Simulation summary

Zr5AgIn2 (I4/mcm, No. 140) by r²SCAN -> volume 22.2 Å³/atom
Mg3HgSe4 (P-43m, No. 215) by HSE06 -> calculated band gap 2.33 eV
Tl2C2O4 (Pbam, No. 55) by r²SCAN+rVV10 -> energy of formation -1.14 eV/atom
CaTi3O7 (P21/m), (101) surface by r²SCAN -> surface energy 0.69 J/m2
Sr15LaCr15PaO64 (P-4, No. 81) by r²SCAN -> energy of formation -2.60 eV/atom
Li12Mo5O20(AsO4) (P1, No. 1) by r²SCAN -> energy of formation -2.20 eV/atom
Yb2LuNbO6 (P21/c, No. 14) by r²SCAN -> density 9.26 g/cm³, energy above competing phases 51 meV/atom, cohesive energy 6.58 eV/atom
CsAg7Cd8 (P-31m, No. 162) by r²SCAN+rVV10 -> mean surface energy of the equilibrium shape 0.55 J/m², share of the equilibrium shape on its main form of face 48 %, flatness of the equilibrium shape 2.01, elongation of the equilibrium shape 1, sphericity of the equilibrium shape 0.82, formation energy of a 5 nm particle 0.080 eV per atom